| Formula | Symmetry | Theory | Result |
|---|---|---|---|
| BaGeTeO6 | P312, #149 | r2SCAN | highest Γ-point phonon frequency without LO–TO splitting 712 cm-1; wavenumber of the most intense Raman band in the 120–400 cm⁻¹ region 220 cm-1; Raman scattering efficiency of the strongest peak in the 120–400 cm⁻¹ range 22.0 10⁻⁹ per cm and steradian; peak area of the strongest Raman mode in the 120–400 cm⁻¹ region normalized to the area of the entire spectrum 7 %; total Raman efficiency S_tot in the 120–400 cm⁻¹ window without LO lines 32.3 10⁻⁹ per cm and steradian |
| Sb4S3 | Pnma | r2SCAN+D4 | highest Γ-point phonon frequency without LO–TO splitting 345 cm-1; IR intensity ratio I_max/ΣI 22 %; I_IR of the most intense line 230 km/mol per formula unit; volume-normalized sum of all IR mode intensities 4.75 km/mol per Å³ |
| Sr3Pt4Cd7 | C2/m, #12 | r2SCAN | highest Γ-point phonon frequency without LO–TO splitting 160 cm-1; min. optical phonon freq. 41 cm-1; frequency ω for in-phase motion of strontium and its periodic copies 108 cm-1 |
| KLiSO4 | Pna21, #33 | r2SCAN | highest Γ-point phonon frequency without LO–TO splitting 1195 cm-1; wavenumber of the most intense Raman band in the 700–1400 cm⁻¹ region 1001 cm-1; Raman scattering efficiency of the strongest peak in the 700–1400 cm⁻¹ range 53.4 10⁻⁹ per cm and steradian; peak area of the strongest Raman mode in the 700–1400 cm⁻¹ region normalized to the area of the entire spectrum 54 %; total Raman efficiency S_tot in the 700–1400 cm⁻¹ window without LO lines 64.5 10⁻⁹ per cm and steradian |
| ZnN4H8Cl2 | C2/m | r2SCAN+rVV10 | highest Γ-point phonon frequency without LO–TO splitting 3449 cm-1; wavenumber of the most intense Raman band in the 120–400 cm⁻¹ region 166 cm-1; Raman scattering efficiency of the strongest peak in the 120–400 cm⁻¹ range 32.2 10⁻⁹ per cm and steradian; peak area of the strongest Raman mode in the 120–400 cm⁻¹ region normalized to the area of the entire spectrum 6 %; total Raman efficiency S_tot in the 120–400 cm⁻¹ window without LO lines 109.9 10⁻⁹ per cm and steradian |
| BaAs3 | C2/m | r2SCAN | highest Γ-point phonon frequency without LO–TO splitting 251 cm-1; min. optical phonon freq. 43 cm-1; frequency ω for in-phase motion of barium and its periodic copies 86.1 cm-1 |
| YAl3Ge3 | R-3, #148 | r2SCAN | highest Γ-point phonon frequency without LO–TO splitting 328 cm-1; min. optical phonon freq. 82 cm-1; frequency ω for in-phase motion of yttrium and its periodic copies 132.9 cm-1 |
| HoWC2 | Pnma, #62 | r2SCAN | highest Γ-point phonon frequency without LO–TO splitting 774 cm-1; min. optical phonon freq. 86 cm-1; RMS phonon frequency 414 cm-1 |